Calculated properties

Cu3BiSr2O6 in P4/mmm, No. 123 | DFT-HSE06 | largest sphere-integrated Cu moment magnitude: 0.69 μB
MnCuS4 in P21/c, No. 14 | DFT-r2SCAN | total magnetic moment per atom: 0.7 μ_B/atom
RhCu3K2F12 in C2, No. 5 | DFT-r2SCAN | electron effective mass along c: 2.9 m0
Zn2(SeO4)(TeO3) in P21 | DFT-r2SCAN | elastic modulus c44: 18.8 GPa | elastic modulus c55: 28.8 GPa | elastic modulus c66: 24.5 GPa | elastic modulus c15: 17.5 GPa | elastic modulus c25: 7.1 GPa | elastic modulus c35: 19.6 GPa